Q: What does HSE give for a V_O–H complex near the Si(001)/HfO2 interface (1.1 Å inside the amorphous HfO2 layer from interface 1, the top (001) Si face) (remark: one site in one model; includes a wider rearrangement of the stack; its depth differs with its charge; not checked against measurements)?
A: The binding energy (positive if bound) relative to interstitial H 6.9 Å into the amorphous HfO2 (Fermi level at the CBM of Si) is 0.20 eV.